Calculated properties

Calculations on a Ga atom (neighbours O at 1.83, 1.86, 1.87, 2.04 and 2.06 Å; nearest metal Ga at 2.82 Å) in non-crystalline InGaZnO₄ (quenched, defect-free, sample ID 3) with r²SCAN (remark: not checked against measurements; a learned potential made the glass) yield a Ga 1s binding energy shift in the initial-state approximation, relative to the Ga mean in the pristine film of -0.25 eV.